DFT results

According to r²SCAN, a Zn atom (bonded to 4 O; 2.84 Å from the defect) at interstitial H (charge -1; as a hydroxyl; nearest metals Zn at 2.2 Å, Zn at 2.7 Å, In at 2.7 Å, Zn at 2.7 Å and Zn at 2.8 Å) in amorphous indium gallium zinc oxide with an atomic ratio of In:Ga:Zn = 1:1:4 (remark: not checked against measurements; a learned potential made the glass; it may ionize in a larger cell; metals trap two of the electrons, and in HSE06 such forms are almost never as stable as charge +1; without the cell's charged background, about 0.2 eV higher per unit of positive charge; with the core hole its sign may differ) has a ΔE_B(Zn 1s, initial state) with respect to the pristine-film Zn average of 0.21 eV and a defect-induced initial-state shift in the Zn 1s binding energy of the same atom of 0.11 eV.